Calculated properties

When CoCp(CO)2 adsorbed on hydroxylated monoclinic HfO2(001), with 7.6 bridging OH per nm² (coverage 0.95 per nm², intact) is calculated with r²SCAN+rVV10, the minimum O-Hf distance between adsorbate O and surface Hf is 2.57 angstrom and the largest change in Co–C bond distance upon adsorption is 0.019 angstrom.